Simulation summary

optB88-vdW gives neutral Se_{S} (next to 2 Hf and 1 Ti) in Hf1 S2 Se2 Ti1 (Pm) (24-atom cell, from the pure elements) (remark: doubtful: it includes the strain energy of another functional's geometry) an energy of formation of 0.65 eV. PBEsol predicts that neutral Si_{Co} in ThCr2Si2-type LaCo2Si2 (I4/mmm) (25-atom cell, from the pure elements) has an energy of formation of 0.77 eV. r2SCAN gives neutral V_{Ba} (14-fold site) in Ba5 In1 Pt2 (Fmmm) (32-atom cell, from the pure elements) an energy of formation of 0.35 eV. r2SCAN predicts that neutral V_{O} in Al1 Mo1 O6 Sr2 (Fm-3m) (40-atom cell, from the pure elements) has an energy of formation of 5.53 eV. r2SCAN gives a neutral Pt vacancy (site 2 of 4) in SrPt4ZnSb (P-1) (42-atom cell, from the pure elements) an energy of formation of 2.06 eV. PBEsol gives neutral Sr_{Sb} in As1 Sb1 Sn1 Sr2 (P-1) (30-atom cell, from the pure elements) an energy of formation of 0.84 eV. PBEsol predicts that a neutral P-on-As antisite (site 2 of 5) in Ga8P3As5 (Cm) (32-atom cell, from the pure elements) has an energy of formation of -0.19 eV. optB88-vdW gives neutral V_{Ti} in Rh5 Si1 Ti2 (Pbam) (32-atom cell, from the pure elements) (remark: doubtful: it includes the strain energy of another functional's geometry) an energy of formation of 3.44 eV. OFR2 predicts that a neutral Ca vacancy (next to 6 Sn) in CaGaSn (P63/mmc) (36-atom cell, from the pure elements) (remark: doubtful: it includes the strain energy of another functional's geometry) has an energy of formation of 2.28 eV. MACE-MPA-0 (machine-learned potential) gives a neutral Mg-on-In antisite in Mg3Pt3In2 (P63/mcm) (32-atom cell, from the pure elements) an energy of formation of -0.71 eV. PBEsol gives neutral V_{Ni} (site 2 of 5) in Co1 Fe4 Ni11 (C2/m) (48-atom cell, from the pure elements) an energy of formation of 1.93 eV. PET-OMat-S (machine-learned potential) predicts that neutral V_{As} (site 2 of 2) in As5 Ge1 Sc8 (I-4) (28-atom cell, from the pure elements) has an energy of formation of 3.51 eV.